Calculated properties

Q: What does HSE06-D3(BJ) on r2SCAN+rVV10 geometries give for a bilayer of GaSe-type Ga2SeTe (Se-Ga-Ga-Te from the bottom) in AbbA AbbA stacking (sites lettered from the bottom, anions in capitals) (remark: not checked against measurements; sensitive to the layer spacing, which this method didn't relax)?
A: The energy relative to AbbA BccB stacking is 130.49 meV per unit cell.